Simulation summary

- V2WCo in P4/mmm, partner: MgO(001): r2SCAN+rVV10 work of adhesion to the MgO(001) surface from r2SCAN with the rVV10 van der Waals correction 2.60 J/m2, wetting ratio Wad/2γ with MgO(001) (r²SCAN+rVV10) 0.41
- Sc6Sn2N in Fm-3m, partner: MgO(001): r2SCAN+rVV10 work of adhesion to the MgO(001) surface from r2SCAN with the rVV10 van der Waals correction 1.35 J/m2